According to r2SCAN, C bound to the Co vacancy in CoAl (cobalt aluminide) (space group Pm3̄m) (C adjacent to 1 Co and 4 Al) (remark: run without spin, though r2SCAN would give the crystal moments) has a vibrational energy ħω of C in the fixed host (lowest of three modes) of 41 meV, a vibrational energy ħω of C in the fixed host (middle of three modes) of 67 meV and a vibrational energy ħω of C in the fixed host (highest of three modes) of 67 meV.

At the r2SCAN level, C bound to the Ru vacancy in RuSi (ruthenium monosilicide) (space group Pm3̄m) (C adjacent to 2 Si and 3 Ru) shows a vibrational energy ħω of C in the fixed host (lowest of three modes) of 57 meV, a vibrational energy ħω of C in the fixed host (middle of three modes) of 70 meV and a vibrational energy ħω of C in the fixed host (highest of three modes) of 126 meV.

At the r2SCAN level, a Cᵢ center in TiSi (titanium monosilicide) (space group Pnma) (lowest-energy site, C coordinated by 2 Si and 4 Ti) shows a vibrational energy ħω of C in the fixed host (lowest of three modes) of 45 meV, a vibrational energy ħω of C in the fixed host (middle of three modes) of 81 meV and a vibrational energy ħω of C in the fixed host (highest of three modes) of 91 meV.

At the r2SCAN level, interstitial C in NiAl (space group Pm-3m) (most stable site, C next to 2 Ni and 4 Al) shows a vibrational energy ħω of C in the fixed host (lowest of three modes) of 65 meV, a vibrational energy ħω of C in the fixed host (middle of three modes) of 65 meV and a vibrational energy ħω of C in the fixed host (highest of three modes) of 107 meV.